First-principles data

Compound, Symmetry, Theory, Mixing enthalpy with respect to P-6m2 MoN2 and P-6m2 WN2 [meV per atom]
MoWN4, Pmm2, HSE06 hybrid DFT, -2.322